{"formula": "Mg3Hg2Be5F20", "sg": "I41/a", "case": "gap: HSE06, wavelength: 589, thickness: 500", "xc": "r2SCAN with independent particles and HSE06's gap, at long wavelengths", "n(0) (IPA)": 1.50, "static birefringence Δn (IPA)": 0.004}
{"formula": "Cs8Fe8SnSi15O48", "sg": "P1", "case": "gap: HSE06, wavelength: 589, thickness: 500", "xc": "r2SCAN+U with independent particles and HSE06's gap, at long wavelengths", "n(0) (IPA)": 1.62, "static birefringence Δn (IPA)": 0.004}